| Compound | Symmetry | System | Theory | Remark | Surface energy [J/m2] | observed |
|---|---|---|---|---|---|---|
| In₂GaP₃ | I4̄m2, No. 119 | (1 0 0) surface plane, d_slab = 8.1 Å | SevenNet-0 (machine-learned potential) | - | 0.55 | - |
| RhIrO4 | Cmmm | (010) surface, 6.4 Å film | PW91 | doubtful: it includes the strain energy of another functional's geometry | 1.16 | - |
| Cu | Fm3̄m, No. 225 | (3 1 1) surface plane, d_slab = 12.8 Å | DFT (PBE) | doubtful: it includes the strain energy of another functional's geometry | 1.91 | Cu (Fm-3m): mean surface energy = 1.72 J/m² (at melting point) |
| Al2PAs | R3m | (11-20) surface, 17.7 Å film | PBE+D3 | doubtful: it includes the strain energy of another functional's geometry | 1.00 | - |
| Ta₂TiGe₂Si₄ | C222, No. 21 | (0 0 1) surface plane, d_slab = 20.1 Å | DFT (PBE) | - | 2.42 | - |
| ZrAs₂ | Pnma, No. 62 | (0 1 0) surface plane, d_slab = 7.3 Å | DFT-LDA | - | 1.54 | - |
| hcp Rh | P63/mmc | (0001) surface, 15.2 Å film | DFT (PBE) | doubtful: it includes the strain energy of another functional's geometry | 1.97 | - |
| β-NaFeO2-type MgSiN₂ | - | (0 1 0) surface plane, d_slab = 6.5 Å | DFT (PBE) | - | 1.91 | - |
| SrZnPF | P4/nmm, No. 129 | (1 0 0) surface plane, d_slab = 4.0 Å | DFT (PBE) | - | 0.60 | - |
| zinc-blende GaSb | F4̄3m, No. 216 | (1 1 0) surface plane, d_slab = 13.2 Å | r2SCAN meta-GGA | doubtful: it includes the strain energy of another functional's geometry | 0.56 | - |
| tetrarooseveltite (BiAsO₄) | - | (0 0 1) surface plane, d_slab = 5.9 Å | RPBE | doubtful: it includes the strain energy of another functional's geometry | 0.25 | - |
| TaW | Cmmm, No. 65 | (1 0 0) surface plane, d_slab = 11.1 Å | DFT-LDA | - | 3.94 | - |
| CSi₂ | C2/m, No. 12 | (0 1 0) surface plane, d_slab = 6.5 Å | DFT (PBE) | - | 1.41 | - |
| HfO₂ | Pca2₁, No. 29 | (1 0 0) surface plane, d_slab = 10.6 Å | PW91 | doubtful: it includes the strain energy of another functional's geometry | 1.22 | - |
| VPtSi | F4̄3m, No. 216 | (1 1 0) surface plane, d_slab = 10.2 Å | DFT-LDA | doubtful: it includes the strain energy of another functional's geometry | 2.04 | - |
| Cu2Sb-type MnAlGe | P4/nmm, No. 129 | (1 0 0) surface plane, d_slab = 3.8 Å | rVV10 | doubtful: it includes the strain energy of another functional's geometry | 1.45 | - |
| vacancy-ordered double perovskite Cs₂SnI₆ | - | (1 1 1) surface plane, d_slab = 13.9 Å | MACE-MPA-0 (machine-learned potential) | - | 0.04 | - |
| In₂CS | P3m1, No. 156 | (112̄0) surface plane, d_slab = 7.6 Å | DFT (PBEsol) | - | 0.84 | - |
| TiNbSi₄ | F222, No. 22 | (1 1 0) surface plane, d_slab = 4.1 Å | DFT (PBE) | doubtful: it includes the strain energy of another functional's geometry | 1.92 | - |
| hexagonal TaSi₂ | - | (0001) surface plane, d_slab = 8.8 Å | DFT (PBEsol) | doubtful: it includes the strain energy of another functional's geometry | 2.63 | - |
| YNbO4 | P21 | (100) surface, 15.3 Å film | vdW-DF-C09 | doubtful: it includes the strain energy of another functional's geometry | 1.38 | - |
| SrCaPt2Cd | Imm2 | (010) surface, 5.8 Å film | DFT (PBE) | doubtful: it includes the strain energy of another functional's geometry | 0.79 | - |
| Ru₂CoNi | Pmmm, No. 47 | (1 1 0) surface plane, d_slab = 4.2 Å | MACE-MPA-0 (machine-learned potential) | - | 1.94 | - |
| NaLaO₂ | I4₁/amd, No. 141 | (0 0 1) surface plane, d_slab = 8.5 Å | MACE-MPA-0 (machine-learned potential) | - | 0.53 | - |
| B1 KCl | - | (0 0 1) surface plane, d_slab = 15.6 Å | DFT (PBE) | doubtful: it includes the strain energy of another functional's geometry | 0.10 | surface energy = 0.11 J/m² ((001) face, extrapolated to 0 K, cleavage or contact angle) |
| tistarite (Ti₂O₃) | - | (0001) surface plane, d_slab = 4.7 Å | PET-OMat-S (machine-learned potential) | - | 1.09 | - |
| AgAu2 | Immm | (010) surface, 4.1 Å film | MACE-MPA-0 (machine-learned potential) | - | 0.85 | - |
| W₂Mo | Cmmm, No. 65 | (0 1 0) surface plane, d_slab = 4.8 Å | DFT (PBE) | - | 3.80 | - |
| TiCu | P6̄m2, No. 187 | (112̄0) surface plane, d_slab = 5.4 Å | BLYP | doubtful: it includes the strain energy of another functional's geometry | 1.30 | - |
| CdBiS₂Br | C2/m, No. 12 | (1 1 0) surface plane, d_slab = 7.8 Å | DFT-LDA | doubtful: it includes the strain energy of another functional's geometry | 0.42 | - |
| In₂NSb | R3m, No. 160 | (112̄0) surface plane, d_slab = 5.8 Å | PET-OMat-S (machine-learned potential) | - | 0.30 | - |
| epsilon-TaN | P6̄2m, No. 189 | (101̄0) surface plane, d_slab = 12.0 Å | DFT (PBEsol) | - | 3.01 | - |